According to DFT (r2SCAN), an O atom (bonded to 2 In and 2 Zn at 1.89 to 2.33 Å) in amorphous In-Ga-Zn-O (In:Ga:Zn = 2:1:1) (undefected host, quenched structure no. 8) (remark: such values missed their lab check; a learned potential made the glass) has an oxygen-17 quadrupolar coupling C_Q of 3.54 MHz and a η (EFG) of 0.68.